Compound, Symmetry, Case, Theory, Remark, Result
Ba1 Mg4 Te5, P213, -, r2SCAN+rVV10, with most of the surface rearranged, mean surface energy of the equilibrium shape 0.43 J/m²; flatness of the equilibrium shape 1; elongation of the equilibrium shape 1; sphericity of the equilibrium shape 0.96; formation energy of a 5 nm particle -1.072 eV per atom
B2 Ba1 Co2, I4/mmm, face: (0 0 1), r²SCAN, -, mean surface energy of the equilibrium shape 1.33 J/m²; share of the equilibrium shape on its main form of face 39 %; flatness of the equilibrium shape 1.96; elongation of the equilibrium shape 1; sphericity of the equilibrium shape 0.88; formation energy of a 5 nm particle -0.053 eV per atom
Al1 Ba2 Cu4 Si1, P-3m1, -, r²SCAN, -, mean surface energy of the equilibrium shape 0.87 J/m²; share of the equilibrium shape on its main form of face 28 %; flatness of the equilibrium shape 1.1; elongation of the equilibrium shape 1; sphericity of the equilibrium shape 0.96; formation energy of a 5 nm particle -0.106 eV per atom
As7 Ca2 Li6 Rh6, P-6, face: (0 0 1), r2SCAN+rVV10, -, mean surface energy of the equilibrium shape 1.14 J/m²; flatness of the equilibrium shape 1.06; elongation of the equilibrium shape 1; sphericity of the equilibrium shape 0.95; formation energy of a 5 nm particle -0.609 eV per atom; share of the equilibrium shape on {0001} 8 %